DFT results

GW (G0W0@PBEsol) run on B8 barium oxide, under biaxial strain of -2.4% in the (11-20) plane, other dimensions fixed finished: onset of strong absorption (10 per μm) = 4.929 eV, reflectance at 589 nm = 12.13 %, refractive index at 589 nm = 2.069, extinction coefficient at 589 nm = 0.000, refractive index at 193 nm = 2.353, extinction coefficient at 193 nm = 0.816 [lab value: unstrained BaO (Fm-3m): refractive index = 1.98 (at 589 nm, made by fusion)]
SCAN run on MgCd3SeTe3 (P3m1) finished: onset of strong absorption (10 per μm) = 2.646 eV, reflectance at 589 nm = 24.32 %, refractive index at 589 nm = 2.928, extinction coefficient at 589 nm = 0.211, refractive index at 193 nm = 1.709, extinction coefficient at 193 nm = 2.018
r2SCAN meta-GGA run on yttrium scandate (Pnma), [100] axis strained uniaxially by +0.5% finished: onset of strong absorption (10 per μm) = 5.423 eV, reflectance at 589 nm = 12.91 %, refractive index at 589 nm = 2.122, extinction coefficient at 589 nm = 0.000, refractive index at 193 nm = 2.843, extinction coefficient at 193 nm = 0.993
TASK run on Ca3Ga2O6 (I4/mmm), [100] axis strained uniaxially by -1% finished: onset of strong absorption (10 per μm) = 6.016 eV, reflectance at 589 nm = 8.169 %, refractive index at 589 nm = 1.800, extinction coefficient at 589 nm = 0.000, refractive index at 193 nm = 2.064, extinction coefficient at 193 nm = 0.186
r2SCAN meta-GGA run on α-PbO2-type tin dioxide, biaxial ε_∥ = -3%, (100) plane finished: onset of strong absorption (10 per μm) = 4.315 eV, reflectance at 589 nm = 11.93 %, refractive index at 589 nm = 2.055, extinction coefficient at 589 nm = 0.000, refractive index at 193 nm = 2.235, extinction coefficient at 193 nm = 0.504 [lab value: unstrained SnO2 (P42/mnm): refractive index = 1.997 (at 589 nm)]
DFT (PBEsol) run on HgN4H8Cl2 (C2/m) finished: onset of strong absorption (10 per μm) = 4.234 eV, reflectance at 589 nm = 11.22 %, refractive index at 589 nm = 2.008, extinction coefficient at 589 nm = 0.000, refractive index at 193 nm = 1.590, extinction coefficient at 193 nm = 0.668
mTASK run on Pb5S2SeTe2 (I4mm) (remark: doubtful) finished: onset of strong absorption (10 per μm) = 2.076 eV
HSE06 hybrid DFT run on SiGe (P-4m2) finished: onset of strong absorption (10 per μm) = 2.775 eV, reflectance at 589 nm = 34.06 %, refractive index at 589 nm = 3.803, extinction coefficient at 589 nm = 0.026, refractive index at 193 nm = 1.121, extinction coefficient at 193 nm = 3.003
r2SCAN meta-GGA run on CdSnO3 (R-3c), +2% biaxial strain in the (0001) plane, other dimensions held finished: onset of strong absorption (10 per μm) = 3.036 eV, reflectance at 589 nm = 16.02 %, refractive index at 589 nm = 2.316, extinction coefficient at 589 nm = 0.188, refractive index at 193 nm = 2.160, extinction coefficient at 193 nm = 0.947
PBE0 run on Li2InGaS4 (I-42m) finished: onset of strong absorption (10 per μm) = 4.859 eV, reflectance at 589 nm = 13.34 %, refractive index at 589 nm = 2.151, extinction coefficient at 589 nm = 0.000, refractive index at 193 nm = 2.778, extinction coefficient at 193 nm = 1.100
DFT (PBEsol) run on SnGaF5 (C2/c) finished: onset of strong absorption (10 per μm) = 4.007 eV, reflectance at 589 nm = 8.304 %, refractive index at 589 nm = 1.810, extinction coefficient at 589 nm = 0.000, refractive index at 193 nm = 1.671, extinction coefficient at 193 nm = 0.842
DFT (PBEsol) run on In3GaP3As (Cm), constrained to the In3GaP3Sb lattice finished: onset of strong absorption (10 per μm) = 1.623 eV, reflectance at 589 nm = 41.58 %, refractive index at 589 nm = 3.985, extinction coefficient at 589 nm = 1.561, refractive index at 193 nm = 1.008, extinction coefficient at 193 nm = 2.353